## Ta2NbP3 (P-62c)
PET-OMat-S (machine-learned potential) results
bulk modulus: 156 GPa